First-principles data

compound  space group  case  method  remark  result
CoNiSi₄  No. 123  +3% equibiaxial strain in (001)  DFT (PBEsol)  doubtful  E(ε) − E(0) 15.48 meV per atom
As₆Fe₆SrTb₂  No. 71  -  DFT (PBE)  -  unit-cell edge length a 3.991 angstrom; cell parameter along the b axis 10.30 angstrom; c-axis length 12.00 angstrom
Al₅AsP₃Sb  No. 160  -  DFT-LDA  doubtful: the gap is so narrow that the bands may be crossed or inverted  calculated minimum direct energy gap 0.675 eV
Cs6ZnSnS6  Cm  -2.4% biaxial strain in the (100) plane  DFT (PBEsol)  -  mean atomic volume 34 Å3/atom